Calculated properties

Task: estimate the DFT (PBE) result for orthorhombic CoTaC₂ (space group Pnma).
Answer: formation enthalpy 0.17 eV/atom

Q: What does DFT (PBE) give for trigonal Al₃NP₂ (space group P3m1) ((0001) in-plane biaxial strain of -1.5%)?
A: The strain-induced change in total energy is 4.922 meV atom⁻¹ and the mean in-plane normal stress in the tension-positive convention is -3.039 GPa.

Q: What does PET-OMat-S (machine-learned potential) give for delafossite copper(I) aluminate (space group R3̄m)?
A: The single-crystal elastic constant C44 is 32.89 GPa, the ν_H is 0.305, the polycrystalline P-wave velocity is 7.286 km s⁻¹, the v_t (polycrystal) is 3.861 km s⁻¹ and the elastic Debye temperature θ_D is 592.4 K.

Q: What does GFN1-xTB (tight binding) give for tetragonal ordered Sn₀.₇₅Ge₀.₂₅ (space group P4̄m2) ((001) in-plane biaxial strain of -2.4%)?
A: The lowest zone-centre optic mode frequency (negative when imaginary) is 12.45 cm^-1.

Task: estimate the DFT (PBEsol) result for rhombohedral MoNi (space group R3̄m).
Answer: lowest zone-centre optic mode frequency (negative when imaginary) 109.7 cm^-1

Task: estimate the DFT (PBEsol) result for trigonal ZrTa₂Si₃ (space group P3̄m1).
Answer: average volume per atom 17.4 Å^3/atom

Task: estimate the r2SCAN meta-GGA result for ScCu3Se3 (space group R-3) (-1.5% biaxial strain in the (0001) plane).
Answer: average volume per atom 18.1 Å^3/atom

Q: What does DFT (PBEsol) give for tetragonal ordered Zr₀.₅Ti₀.₅O₂ (space group P4̄m2) (under 6 GPa)?
A: The volume change is -3.077 %.